1. Cl3 Cr1, two-dimensional crystal, using the CrBr3 cell parameters: GGA-PBE frequency of the lowest Γ-point optical mode (negative values denote imaginary frequencies) 91.37 1/cm
2. Al1 Ga5 P6 (space group C222, no. 21), (001) biaxial strain, ε = -1.2%: r²SCAN frequency of the lowest Γ-point optical mode (negative values denote imaginary frequencies) 102.6 1/cm, average ε∞ 8.963, polarization-averaged long-wavelength refractive index 2.994